Calculated properties

formula, symmetry, system, theory, remark, result
In2Sc3YN6, "Cm, no. 8", uniaxially strained by -1.5% along [100], PBE, -, longest distance from In to its first shell of neighbours 2.406 Å; mean transverse strain 0.436 %
ordered In0.125Al0.875N, "Cm, no. 8", uniaxially strained by +1.6% along [100], PBEsol, -, longest distance from In to its first shell of neighbours 2.146 Å; mean transverse strain -0.365 %
AlIn6As7, "Cm, no. 8", uniaxially strained by -0.8% along [100], r²SCAN, -, longest distance from In to its first shell of neighbours 2.654 Å; mean transverse strain 0.270 %
InGaP2, Pmn21, -, PBEsol, -, longest distance from In to its first shell of neighbours 2.545 Å
AlGaIn2As4, "Pmm2, no. 25", -, PBE, -, longest distance from In to its first shell of neighbours 2.657 Å
In7AlP7As, Pm, +0.5% biaxial strain in the (001) plane, r²SCAN, -, longest distance from In to its first shell of neighbours 2.621 Å; strain normal to the (001) plane -0.281 %
Rh2O3(II)-type indium oxide, -, uniaxially strained by -1.2% along [001], PBEsol, -, longest distance from In to its first shell of neighbours 2.308 Å; mean transverse strain 0.390 %
Pt3In3Sn2, Pmm2, -, PBE, "doubtful: the k-mesh, or the interpolation on it, may be too coarse", longest distance from In to its first shell of neighbours 3.210 Å
ordered Sc0.5In0.5N, "C2/m, no. 12", +1.5% (001) biaxial strain, r²SCAN, -, longest distance from In to its first shell of neighbours 2.366 Å; strain normal to the (001) plane -1.167 %
ordered InAs0.5Sb0.5, "C222, no. 21", -, PBE, -, longest distance from In to its first shell of neighbours 3.184 Å
InSn, Cmme, -, PBE, -, longest distance from In to its first shell of neighbours 3.534 Å
indium oxybromide, "Pmmn, no. 59", uniaxially strained by +4.5% along [010], PBE+D3(BJ), -, longest distance from In to its first shell of neighbours 2.236 Å; mean transverse strain -1.337 %
InCdScO4, "Imma, no. 74", uniaxially strained by -1.5% along [100], PBE, -, longest distance from In to its first shell of neighbours 2.237 Å; mean transverse strain 0.463 %
InTlMg10, "C2, no. 5", -1.2% (001) biaxial strain, r²SCAN, -, longest distance from In to its first shell of neighbours 3.185 Å; strain normal to the (001) plane 1.055 %
InAg2, "Pmm2, no. 25", +1.2% (100) biaxial strain, PBE, -, longest distance from In to its first shell of neighbours 3.574 Å; strain normal to the (100) plane -1.085 %
CrInO3, "Pna21, no. 33", +0.8% (100) biaxial strain, PBE, -, longest distance from In to its first shell of neighbours 2.456 Å; strain normal to the (100) plane -0.613 %
AlGa3In2N6, "Cm, no. 8", +1.5% (100) biaxial strain, PBEsol, -, longest distance from In to its first shell of neighbours 2.182 Å; strain normal to the (100) plane -0.736 %
ordered InP0.5As0.5, "Pmn21, no. 31", -, r²SCAN, -, longest distance from In to its first shell of neighbours 2.639 Å
CuInO, "Aem2, no. 39", uniaxially strained by -1.5% along [100], PBEsol, -, longest distance from In to its first shell of neighbours 2.545 Å; mean transverse strain 0.906 %
InAl2Ga3Sb6, "Cm, no. 8", uniaxially strained by +0.8% along [100], PBEsol, -, longest distance from In to its first shell of neighbours 3.309 Å
InGaN2, Cm, +3% uniaxial strain along [100], PBE, -, longest distance from In to its first shell of neighbours 2.203 Å; mean transverse strain -0.787 %
Sc2AlIn3N6, P1, at 5 GPa, PBE, -, longest distance from In to its first shell of neighbours 2.195 Å; change in volume -3.353 %
In2GeSiO7, "Cm, no. 8", -2.25% (001) biaxial strain, PBEsol, -, longest distance from In to its first shell of neighbours 2.271 Å; strain normal to the (001) plane 2.327 %
Ga3InN2As2, "Pm, no. 6", uniaxially strained by +1% along [010], PBE, -, longest distance from In to its first shell of neighbours 2.665 Å; mean transverse strain -0.281 %